With B3LYP-D4/C-PCM with no outer waters, we obtain for [WO2(C2H2O3)(OH)2]2- in aqueous media (distorted octahedral, singlet, ligand bound by 1 alcohol O and 1 carboxyl O; ligand, in any protonation state: glycolate) a O-H bond length of the most positive H of 0.968 Å, a zero-point energy of 200.8 kJ/mol and a coordination number of W of 6.

With HSE06 hybrid DFT, we obtain for the H-Se pair (H(i)–Se(As)) in zinc-blende GaAs (charge +1, spin 1/2, about C3v symmetry, nucleus: As with 4 Ga at 2.42 to 2.46 Å, 3.63 Å from the atom with the most spin, mean of 3 alike) (remark: this charge is never the stable one; the isotropic part lacks core polarization; in a test radical the isotropic part was over 25% off the all-electron value) an isotropic ⁷⁵As hyperfine coupling a of 17.1 MHz and an axial ⁷⁵As hyperfine coupling b (A∥ = a + 2b) of 1.80 MHz.

Calculations on the Si-Si pair (Si(In)–Si(In)) in bixbyite In2O3 (No. 206) (in its lowest form at each charge) with r2SCAN meta-GGA (remark: not checked against measurements) yield a lowest principal value of the elastic dipole (positive if it expands the crystal) (charge +2, Fermi level at the valence band top) of -25.9 eV, a middle principal value of the elastic dipole (positive if it expands the crystal) (charge +2, Fermi level at the valence band top) of -19.7 eV and a highest principal value of the elastic dipole (positive if it expands the crystal) (charge +2, Fermi level at the valence band top) of -11.1 eV.

With LAK on r²SCAN geometries, we obtain for an O atom (bonded to 3 In; 3.96 Å from the defect) at interstitial H (charge -1; as H on metal; nearest metals Zn at 1.7 Å, In at 2.0 Å, Zn at 2.8 Å, In at 3.3 Å and Zn at 3.4 Å) in amorphous In-Ga-Zn-O (In:Ga:Zn = 1:1:4) (remark: such values missed their lab check; a learned potential made the glass; usually not the lowest form at this charge) a quadrupole coupling C_Q of ¹⁷O of 3.57 MHz.

With TASK on r²SCAN geometries, we obtain for BAs (F-43m) at 3.12% O occupancy of the As site (1.1×10²¹ O atoms per cm³) (periodic array of neutral dopants, at the undoped r2SCAN lattice, site symmetry mm2, no spin-orbit coupling) (remark: not checked against measurements; another form is close in energy, and other methods may prefer it; other states lie between the host-like edges) a calculated gap between the doped cell's filled and empty bands (at the sampled k-points) of 0.190 eV.

With r²SCAN molecular dynamics, we obtain for the recoil ejection of ZnCl from the surface of rearranged amorphous InGaZnO4 with OH, then modified by replacing OH with Cl (6.9 per nm²) (kick along the outward normal to the group ZnCl as a whole with ligands that it shared with its neighbours, which has 3 Zn-O, 1 Zn-Cl and 2 Cl-Zn bonds to the surface and whose Zn lies 1.70 Å below the highest atom, 1.16 nm² cell at 0 K, one trajectory after a recoil of 13.2 eV) (remark: a learned potential made the glass) a rise of the ZnCl (at 87.88 fs) of 3.55 Å, a rise of the ZnCl (at 104.1 fs) of 4.02 Å, a rise of the ZnCl (at 122.69 fs) of 4.50 Å, a rise of the ZnCl (at 147.45 fs) of 5.04 Å, a rise of the ZnCl (at 174.27 fs) of 5.51 Å and a rise of the ZnCl (at 208.25 fs) of 6.02 Å.

Calculations on P_Ta in a-Ta40W35Si25 (mean over sites) with RPBE on r²SCAN geometries (remark: not checked against measurements; a learned potential made the glass; only 1 site gave a value; sites were chosen for an easy hop of the host's atom) yield a barrier to hop into a neighbouring Ta vacancy of 0.28 eV.

With PBE0-D4//rev-vdW-DF2, we obtain for solid Cd(C8H18O4)(hfac)2 (C8H18O4 has SMILES COCCOCCOCCOC) (molecular crystal, space group Pna21, 4 formula units per primitive cell) (remark: the same calculation in rev-vdW-DF2 missed its lab check on differences between like compounds; melting and decomposition are ignored; this method overstates metal-organics' vapor pressures, on average over tenfold; a very soft mode may overstate the entropy and pressure) a log10 of the vapor pressure in Pa (25 °C) of 0.2, a log10 of the vapor pressure in Pa (75 °C) of 2.9, a log10 of the vapor pressure in Pa (125 °C) of 4.9, a log10 of the vapor pressure in Pa (175 °C) of 6.4 and a sublimation temperature at a vapor pressure of 1 Torr of 332 K.